With hybrid DFT (HSE06), we obtain for monoclinic Y2Sc2InN5 (C2/m) a photon energy at which the absorption coefficient reaches 10 μm⁻¹ of 2.876 eV, a R(589 nm) of 24.74 %, a refractive index at 589 nm of 2.979, a k (589 nm) of 0.000, a refractive index at 193 nm of 2.563 and a k (193 nm) of 1.571.

Calculations on monoclinic indium monoselenide (C2/m) (-1.5% biaxial strain in the (100) plane) with r2SCAN+D3(BJ) (remark: doubtful: it relaxed to a cell whose proportions differ from the given one's by over 8%) yield a V/N of 26.2 Å³ per atom.

With SCAN+rVV10, we obtain for CaTi2O4 (Cmcm) (+4.5% shear strain between [100] and [001]) a DOS within ~0.4 eV of EF of 0.422 states/eV per atom.

Calculations on monoclinic niobium dioxide (C2/m) with vdW-DF3-opt2 yield a DOS within ~0.4 eV of EF of 0.314 states/eV per atom and an energy relative to the I41/a phase of 53.49 meV atom⁻¹.

With rSCAN, we obtain for monoclinic Ca2GeS3 (C2/c) (remark: doubtful) an effective mass of electrons of 0.62 m₀.

Calculations on tetragonal yttrium titanium tantalate (P4_2nm) with WC yield a calculated energy band gap of 2.25 eV.

With SevenNet-l3i5 (machine-learned potential), we obtain for monoclinic MgBH5 (C2/c) (remark: without LO-TO splitting) a highest-frequency Γ mode without LO–TO splitting of 2389 cm-1.

Calculations on tetragonal Ca2LiGa3Al4 (P-4m2) with r2SCAN+rVV10 yield a V/N of 19.7 Å³ per atom.

With MS-B86bl, we obtain for trigonal ZnHg2SSe2 (P3m1) a V/N of 21.3 Å³ per atom.

Calculations on RbAsF4 (C2) with DSH yield a calculated energy band gap of 9.26 eV.

With WC, we obtain for monoclinic FePd2Ni (P2/m) (at 8 GPa) a DOS within ~0.2 eV of EF of 0.941 states/eV per atom, an average vF of 3.116 10⁵ m/s, a spin polarisation of the electronic states near the Fermi level of -69.20 % and a maximum site-projected spin moment of 3.034 μB.

With r2SCANh, we obtain for triclinic C9H8BrNO2 (P-1) (at 6 GPa) a calculated smallest direct gap of 2.257 eV.

Calculations on hexagonal CuMnS2 (P6_3/mmc) (on the lattice of CuCoS2) with PBEsol+DMFT yield a largest persistent d-electron local moment in the paramagnet of 2.835 μB and an instantaneous d-shell moment (maximum over sites) of 3.161 μB.

With DFT (LDA), we obtain for hexagonal WNi3 (P6_3/mmc) a DOS within ~0.2 eV of EF of 0.971 states/eV per atom.

With DFT (r2SCAN), we obtain for tetragonal Zr2Pd2InAs (I-42d) a formation energy from the elements of -0.82 eV per atom.

With GLLB-SC, we obtain for InVO4 (I41/a) (+3% shear strain between [100] and [001]) an effective mass of electrons of 1.25 m₀.

Calculations on rhombohedral TaTiNbW4Cr (R-3m) (R-3m order with 0% unlike pairs) with MACE-MPA-0 (machine-learned potential) yield a V/N of 16.1 Å³ per atom.

With SG4, we obtain for trigonal ZrNbGaC (P3m1) (P3m1 order with 33% unlike pairs) (remark: doubtful: it includes the strain energy of another functional's geometry) an energy per atom referenced to the P-6m2-ordered phase with 33% unlike pairs of -1.796 meV atom⁻¹.

Calculations on tetragonal Ca3HfZrO7 (I4mm) with WC yield an effective mass of electrons of 0.52 m₀.

With LAK, we obtain for cubic KBaP (F-43m) (remark: doubtful) a direction-averaged hole mass mh (harmonic mean) of 1.395 m₀.

Calculations on monoclinic ordered BaZnSe1.5S0.5 (C2/m) with DFT (PBEsol) yield an energy difference ΔE with respect to the Pm ordered configuration of 0.683 meV atom⁻¹ and a direction-averaged hole mass mh (harmonic mean) of 0.735 m₀.

Calculations on cubic NbCu2Al (Fm-3m) with DFT (PBEsol) yield a DOS within ~0.2 eV of EF of 0.733 states/eV per atom, an average vF of 2.966 10⁵ m/s, a Voigt–Reuss–Hill shear modulus of 42.33 GPa, a Young's modulus (Voigt–Reuss–Hill average) of 117.0 GPa, an elastic constant C11 of 189.7 GPa and an elastic constant C12 of 154.1 GPa.

Calculations on tetragonal SrTiSb (I4/mmm) with DFT (PBEsol) yield a V/N of 26.7 Å³ per atom.

With rev-vdW-DF2, we obtain for monoclinic As2Te5 (C2/m) (+2% biaxial strain in the (100) plane) a V/N of 31.3 Å³ per atom.